AgSmAs<sub>2</sub> (Pnma), (410) facet / r²SCAN / r2SCAN molecular adsorption energy of CO<sub>2</sub>: -1.00 eV